Calculated properties

According to r²SCAN, Fe0.57Co0.21Ta0.12Cr0.1 metallic glass (remark: a learned potential made the glass; this method failed its lab check) has a phononic thermal conductivity kph at 300 K of 0.73 W/(m·K).